Formula; Case; Functional; Remark; Adsorption energy, negative when adsorption is favourable [eV]
SiH2(ads) on β-Si3N4(0001), surface termination 6.0 NH2/nm² + 6.0 NH/nm²; coverage 0.67 per nm², intact; HSE06-D3//r²SCAN+rVV10; not checked against measurements; -1.95